DFT results

crystal, symmetry, system, theory, remark, result
OH-terminated α-quartz SiO₂(0001) with 9.7 OH nm⁻² as geminal silanols, -, "surface Si atom (bonded to 3 O, and to C of the adsorbate; 1.0 Å below the adsorbate-free surface's top heavy atom) beside reacted CF2 (turned into CHF2O (with OH from the slab, on Si)), adsorbate coverage of 0.70 per nm²", r2SCAN ΔSCF on r2SCAN+rVV10 geometries, "its lab check passed, but had no case like this; other products may be lower", "Si 2p3/2 core ionization energy (relative to the vacuum level of the surface with no adsorbate, calibrated using one experimental peak) 108.28 eV; binding energy offset of the silicon 2p3/2 photoemission peak from the substrate's own peak -0.41 eV; initial-state part of BE(Si 2p3/2) − BE(substrate Si 2p3/2) -0.35 eV; Si 2p3/2 final-state shift vs. the substrate line -0.06 eV"
an O vacancy near the interface of SiO2 on Si0.75Ge0.25(001) strained to Si, -, "5.7 Å into the amorphous SiO2 from interface 1, total charge 0, reaction: Si-Si + H2O → Si-OH + H-Si", r2SCAN meta-GGA, one path at one site in one model; not checked against measurements, "IS energy referenced to the separated reactants, neutral site and gas-phase H₂O -0.37 eV; energy at the top of the minimum-energy path relative to the unreacted neutral site and isolated H₂O 1.04 eV; EFS − E(site⁰) − E(H₂O, gas) -2.12 eV"
gaseous AlMe2(nBu), -, name: butyldimethylaluminium, CCSD(T)//ωB97X-D3(BJ), -, vertical ionization potential 9.17 eV; IE_ad 8.25 eV
wurtzite AlN, "P6₃mc, No. 186", "Gd replacing Al, with 1 × 10²⁰ cm⁻³ of charge-neutral defects", r2SCAN + T-matrix and Boltzmann transport, this method missed its lab check, "avg. phonon-defect scattering rate (ΔIFC only, f = 2 THz) 0.84 ns⁻¹; avg. phonon-defect scattering rate (ΔIFC only, f = 3 THz) 5.6 ns⁻¹; avg. phonon-defect scattering rate (ΔIFC only, f = 4 THz) 29 ns⁻¹; avg. phonon-defect scattering rate (ΔIFC only, f = 6 THz) 210 ns⁻¹; avg. phonon-defect scattering rate (ΔIFC only, f = 8 THz) 93 ns⁻¹; avg. phonon-defect scattering rate (ΔIFC only, f = 12 THz) 31 ns⁻¹"
gas-phase reaction Zr(NMe2) → Zr + NMe2, -, -, a collision-limit estimate on ωB97M-V//PBE0-D3(BJ), not checked against measurements; a ground state's spin is unsure; spin-orbit coupling is treated only roughly, log10 of the upper limit to the high-pressure-limit rate constant (s⁻¹) at 200 °C -19.5; log10 of the upper limit to the high-pressure-limit rate constant (s⁻¹) at 300 °C -13.1; log10 of the upper limit to the high-pressure-limit rate constant (s⁻¹) at 400 °C -8.7
anatase-type TiO₂ with Ti-site co-doping by 1 In and 1 Ta per 8 formula units, -, "most stable of the configurations tested, unstressed P-42m structure, axes as in ideal anatase with a ≤ b, single-domain constant-strain values at 0 K", r2SCAN+rVV10 with PBEsol's Born charges and ε∞, this method missed its lab check; functionals disagree on whether it's polar; its symmetry isn't settled, secant permittivity along b between ±1 MV/cm 85.8; b-axis polarisation at 1 MV/cm relative to zero field 7.51 μC/cm²; b-axis energy storage density (ESD) at 1 MV/cm 2.97 J/cm³
NH₃ on Rh(111) with 3.0 preadsorbed CH₂CHCH₂ per nm², -, in-plane cell area 1.01 nm², optB88-vdW//rev-vdW-DF2, the same calculation in rev-vdW-DF2 missed its lab check on clean surfaces, "adsorption energy, with more negative values meaning stronger binding -0.77 eV; coverage-induced change in adsorption energy from the clean surface (positive if weaker) 0.36 eV"
the gas-phase dissociation GaH3(py) → GaH2(py) + H, -, py: pyridine, CCSD(T)//ωB97X-D3(BJ), not checked against measurements, energy required to break the bond at T = 0 K 3.46 eV
OH-terminated α-Al₂O₃(0001) with 15.3 bridging OH nm⁻², -, "band of the bend of OH bonded to two Al (2 modes per cell) at the reacting site after the step O-H* + SiH2Cl2 → O-SiH2Cl* + HCl, in-plane cell area of 1.4 nm²", GGA-PBEsol, "not checked against measurements; the product may have lower forms; less sure, as it couples to atoms that were held; rough, from few k-points", total in-plane IR intensity per cell (both components added) 390 km/mol
clean Si(001)-2×1, -, "reaction GeH3CH3(g) → GeH2CH3* + H* (dissociative adsorption) at the two atoms of one dimer (bare Si and bare Si), 2.36 nm² cell", RPBE//r2SCAN+rVV10, not checked against measurements, binding energy before reaction (negative if bound) -0.12 eV; energy of the product relative to the separated reactants -1.77 eV
amorphous form of InGaZnO₄, -, "Ga atom (bonded to 4 O at 1.86 to 1.90 Å), pristine structure from quench run 5", LAK on r2SCAN geometries, such values missed their lab check; a learned potential made the glass, ⁷¹Ga QCC (C_Q) -11.7 MHz
beta-Si₃N₄ (0001) (clean surface), -, "O atom (bonded to H and C; donating an H bond to O) of intact adsorbed acetylacetone (enol), adsorbate coverage of 0.67 per nm²", r2SCAN ΔSCF on r2SCAN+rVV10 geometries, "not checked against measurements; the surface is metastable, as it has a lower form; at best metastable, as a reacted form is lower", initial-state part of the O 1s shift (relative to O bonded to H and C in gaseous Hacac) 2.47 eV
monoclinic Ga₂O₃, -, "Ni replacing Ga, 6-coordinate Ga site, mean Ga–O bond length 2.00 Å, spin-only moments 1 μB (charge 0) and 2 μB (charge -1)", HSE06 + one-dimensional multiphonon theory, "a lower electronic state was found; depends on where the coupling is taken; such values missed their lab check badly, and real capture can be far faster", "electron trapping cross-section at 300 K, direct multiphonon mechanism, trap charge 0 before capture 3.1e-19 cm²; electron trapping cross-section at 150 K, direct multiphonon mechanism, trap charge 0 before capture 1.4e-19 cm²; electron trapping cross-section at 450 K, direct multiphonon mechanism, trap charge 0 before capture 8.3e-19 cm²; Cn (300 K, direct multiphonon capture, defect charge q = 0 before capture) 7e-12 cm³/s; Ea of the electron capture cross section around 300 K, defect initially in charge state 0 0.05 eV"
overlayer of CH₃ on the N-terminated (10-11) surface of ε-TaN, -, in-plane cell area 1.12 nm², optB88-vdW//rev-vdW-DF2, "not checked against measurements; at best metastable in rev-vdW-DF2; a forced packing, past saturation", "E_ads per adsorbate at 14.3 nm⁻² (average, negative = bound) -0.85 eV"
amorphous HfO₂ bearing 6.7 OH groups per square nanometer, -, "surface Hf atom (bonded to 6 O, and to O of the adsorbate; 3.0 Å below the adsorbate-free surface's top heavy atom) beside intact adsorbed H2O2, adsorbate coverage of 0.84 per nm²", HSE06 ΔSCF on r2SCAN+rVV10 geometries, "its lab check passed, but had no case like this; one small patch, and a learned potential made the glass; less sure for a transition metal in a compound", binding energy offset of the hafnium 4f7/2 photoemission peak from the substrate's own peak 0.40 eV
the gas-phase dissociation AlMe2(dmae)⁺ → AlMe2 + dmae⁺ (rearranged), -, dmae: 2-dimethylaminoethoxo, ωB97M-V//ωB97X-D3(BJ), not checked against measurements, ΔE of dissociation at 0 K 2.77 eV